Simulation summary

compound, space group, theory, remark, energy of mixing from Sc2Mn3Al and Sc2Co3Al in the R-3m structure [meV/atom]
Sc2MnCo2Al, "C2/m, monoclinic", r²SCAN, doubtful: it includes the strain energy of another functional's geometry, -136.0